| Formula | Symmetry | Case | Theory | Remark | Result |
|---|---|---|---|---|---|
| Zr<sub>3</sub>GeO<sub>8</sub> | Immm | uniaxial strain ∥ [010]: +2% | GW (G₀W₀@PBE) | - | calculated E<sub>gap</sub> 3.45 eV |
| ordered Si<sub>1.5</sub>Sn<sub>0.5</sub>C | P3m1 | +2.4% biaxial strain in (0001), no Poisson relaxation | DFT-r2SCAN | doubtful | near-Fermi-level density of states (DOS, window half-width ≈ 0.2 eV) 0.033 states/eV per atom |